Calculated properties

compound & symmetry & theory & remark & relative energy E$_{rel}$ (reference: Pna21 ordering) [meV atom⁻¹] \\
\hline
orthorhombic CsAlSiO$_4$ & Pnc2, no. 30 & LDA & - & 90.59 \\
LiGaS2 & Pca21 & PBE & doubtful: it includes the strain energy of another functional's geometry & 86.52 \\
orthorhombic zinc tin nitride & Pca2$_1$, no. 29 & r²SCAN+rVV10 & doubtful: it includes the strain energy of another functional's geometry & 81.18 \\